formula & symmetry & case & method & near-Fermi-level density of states (DOS, window half-width ≈ 0.4 eV) [states/eV per atom] \\
\hline
Y2Ni4ZnGe3 & No. 21 & Al_Ni (site 2 of 3), 1 in 12 & HSE06 hybrid DFT & 0.384 \\